First-principles data

Q: What does HSE06 give for an O self-interstitial complexed with Y replacing La in hexagonal La₂O₃ (P-3m1) (charge -1, spin 1/2, about Cs symmetry, nucleus: La with 7 O at 2.28 to 2.77 Å, 4.65 Å from the atom with the most spin) (remark: this charge is never the stable one; the isotropic part lacks core polarization)?
A: The ¹³⁹La isotropic hyperfine coupling constant is 11.7 MHz and the anisotropic ¹³⁹La hyperfine coupling constant b (A∥ = a + 2b) is 1.39 MHz.